Crystal & Symmetry & Case & Method & Remark & Result \\
\hline
orthorhombic HfO₂ & #29 & C_O defect, O sublattice position coordinated by 4 Hf atoms, mean separation 2.18 Å, total spin magnetization 0 μB (charge state +2), 1 μB (charge state +1), metastable state of the +2 defect & DD-r2SCAN & a lower electronic state was found; from an extrapolated curve; such barriers missed their lab check, and real ones can be far lower & Eb,n (classical, CC diagram, q = +2 before capture) 1.19 eV \\
rutile SnO₂ & #136 & Y_Sn defect, N↑ − N↓ equivalent to 2 μB at q = +1 and 1 μB at q = 0 & DD-r2SCAN & from an extrapolated curve; such barriers missed their lab check, and real ones can be far lower & Eb,n (classical, CC diagram, q = +1 before capture) 0.45 eV; Marcus-theory energy barrier to electron capture, initial charge +1 0.53 eV; classical activation energy for hole capture at charge 0, from the CC diagram 0.02 eV; activation barrier for capture of a hole at charge 0, Marcus model 0.03 eV \\
beta-Ga₂O₃ & - & V_O–S_O pair, O sites: CN = 3 to Ga, d_avg = 1.91 Å, and CN = 3 to Ga, d_avg = 1.91 Å, M = 1 μB (q = +1), 0 μB (q = 0), metastable at q = 0 & DFT (r2SCAN) & one charge is never the lowest (negative U); such barriers missed their lab check, and real ones can be far lower & Eb,n (classical, CC diagram, q = +1 before capture) 0.01 eV; Marcus-theory energy barrier to electron capture, initial charge +1 0.02 eV \\
4H-SiC & - & Si_C–Mg_Si pair, at the hexagonal Si site and the quasi-cubic C site, total magnetic moment 2 μB (charge +2) and 1 μB (charge +1), metastable state of charge +2 & HISS & it has rearranged away from the named sites; one charge is never the lowest (negative U); from an extrapolated curve; such barriers missed their lab check, and real ones can be far lower & Eb,n (classical, CC diagram, q = +2 before capture) 1.63 eV \\
quartz (SiO₂) & #154 & Liᵢ–Mg_Si pair, N↑ − N↓ equivalent to 2 μB at q = +1 and 1 μB at q = 0 & DFT (r2SCAN) & the spin is unsure; such barriers missed their lab check, and real ones can be far lower & classical activation energy for hole capture at charge 0, from the CC diagram 0.03 eV; activation barrier for capture of a hole at charge 0, Marcus model 0.04 eV \\
rutile (TiO₂) & - & Cr_Ti defect, N↑ − N↓ equivalent to 2 μB at q = 0 and 3 μB at q = -1 & hybrid DFT (HSE06) & depends on the cell's size; such barriers missed their lab check, and real ones can be far lower & Eb,n (classical, CC diagram, q = 0 before capture) 0.40 eV; Marcus-theory energy barrier to electron capture, initial charge 0 0.46 eV \\
cubic BN & #216 & vanadium dopant on a boron site, N↑ − N↓ equivalent to 2 μB at q = 0 and 3 μB at q = -1 & hybrid DFT (HSE06) & such barriers missed their lab check, and real ones can be far lower & Eb,n (classical, CC diagram, q = 0 before capture) 0.01 eV; Marcus-theory energy barrier to electron capture, initial charge 0 0.01 eV \\
β-Si₃N₄ & #176 & Hᵢ–Al_Si pair, spin-polarized, total moment 0 μB at charge state 0 and 1 μB at charge state -1, not the lowest-energy structure but a metastable one at charge state 0 & hybrid DFT (HSE06) & a lower electronic state was found; one charge is never the lowest (negative U); the carrier changes its orbital on the way; one vibration describes it poorly; such barriers missed their lab check, and real ones can be far lower & classical activation energy for hole capture at charge -1, from the CC diagram 0.00 eV \\
monoclinic ZrO₂ & - & Sb_Zr defect, N↑ − N↓ equivalent to 0 μB at q = +1 and 1 μB at q = 0 & HISS & one charge is never the lowest (negative U); the carrier changes its orbital on the way; the host also self-traps holes; such barriers missed their lab check, and real ones can be far lower & classical activation energy for hole capture at charge 0, from the CC diagram 1.66 eV; activation barrier for capture of a hole at charge 0, Marcus model 1.03 eV \\
wurtzite GaN & - & Mg_Ga–Li_Ga pair, spin-polarized, total moment 1 μB at charge state 0 and 2 μB at charge state -1, not the lowest-energy structure but a metastable one at charge state -1 & HISS & a lower electronic state was found; such barriers missed their lab check, and real ones can be far lower & Eb,n (classical, CC diagram, q = 0 before capture) 0.02 eV; Marcus-theory energy barrier to electron capture, initial charge 0 0.02 eV; activation barrier for capture of a hole at charge -1, Marcus model 0.95 eV \\
alpha-quartz GeO₂ & - & S_O defect, spin-polarized, total moment 0 μB at charge state +2 and 1 μB at charge state +1, not the lowest-energy structure but a metastable one at charge state +2 & hybrid DFT (HSE06) & the same atoms are lower as another defect; a lower electronic state was found; the carrier changes its orbital on the way; one vibration describes it poorly; such barriers missed their lab check, and real ones can be far lower & classical activation energy for hole capture at charge +1, from the CC diagram 0.49 eV; activation barrier for capture of a hole at charge +1, Marcus model 0.23 eV \\
bixbyite In₂O₃ & #206 & Re_In defect, In sublattice position coordinated by 6 O atoms, mean separation 2.18 Å, total spin magnetization 2 μB (charge state +2), 3 μB (charge state +1), metastable state of the +2 defect & DD-r2SCAN & from an extrapolated curve; such barriers missed their lab check, and real ones can be far lower & Eb,n (classical, CC diagram, q = +2 before capture) 0.04 eV \\